Computed values

Q: What does DFT (r2SCAN) give for NiMg<sub>15</sub>O<sub>16</sub>(001) (P4<sub>2</sub>/mmc) (no spin) (remark: perhaps lowered by a distortion)?
A: The E<sub>surf</sub> is 0.45 J/m2.

Task: estimate the DFT (r2SCAN) result for Ti<sub>10</sub>Li<sub>5</sub>B<sub>24</sub>(001) (P2/m).
Answer: E<sub>surf</sub> 0.22 J/m2

Task: estimate the r²SCAN+rVV10 result for Sn<sub>4</sub>TeS<sub>3</sub>(3-1-21) (R3).
Answer: E<sub>surf</sub> 0.31 J/m2

Q: What does DFT (r2SCAN) give for Pd<sub>4</sub>LaB(10-11) (P6/mmm)?
A: The E<sub>surf</sub> is 1.43 J/m2.